| Formula | Symmetry | System | Functional | Remark | E_vac − E_F [eV] |
|---|---|---|---|---|---|
| (100)-oriented orthorhombic Zr₂Sn surface | Pnma | 11.8 Å film | WC | - | 3.70 |
| (110)-oriented tetragonal Nb₃MoRu₂ surface | P4/mmm | 4.5 Å film | r2SCAN meta-GGA | - | 4.37 |
| (10-10)-oriented hexagonal HfCoAl surface | P-62m | 5.9 Å film | SCAN+rVV10 | - | 3.69 |
| (110)-oriented orthorhombic CuAl₅ surface | Pmmm | 6.7 Å film | HSE06 hybrid DFT | - | 4.03 |
| (110)-oriented tetragonal MnFe₂Ni₂ surface | P4/mmm | 5.2 Å film | DFT (PBEsol) | doubtful | 4.65 |
| MnFe3Co | Imm2 | (100) surface, 3.6 Å film | DFT (PBEsol) | doubtful | 4.23 |
| (11-20)-oriented trigonal PtNi₃Al₆ surface | P3m1 | 4.1 Å film | HISS | - | 4.71 |
| (11-20)-oriented rhombohedral BaAgZn₂ surface | R-3m | 9.0 Å film | optB88-vdW | - | 3.06 |
| (101)-oriented tetragonal NbNi surface | P4/mmm | 13.2 Å film | HSE06 hybrid DFT | - | 4.59 |
| VIrCuGa | - | (110) film, about 10 Å thick, with Au for the outermost Cu | HISS | doubtful: a missing or small moment may come from starting with too little spin, or none | 5.35 |
| (100)-oriented tetragonal SrRh₂SiAs surface | I4mm | 8.2 Å film | r2SCAN+D3(BJ) | - | 3.93 |
| (001)-oriented orthorhombic Au₆CuAl₂ surface | Fmmm | 12.4 Å film | r2SCAN+SOC | - | 4.85 |
| IrPdCuGa | F-43m | (110) surface, 8.4 Å film | r2SCAN meta-GGA | - | 4.97 |
| (100)-oriented tetragonal Rb₃NiO₂ surface | P4₂/mnm | 9.3 Å film | DFT (PBEsol) | - | 1.91 |
| MgRhSi2 | Cmcm | (010) surface, 13.4 Å film | DFT (PBEsol) | - | 3.76 |
| MgHfCuZn | F-43m | (110) surface, 4.5 Å film | HISS | - | 3.90 |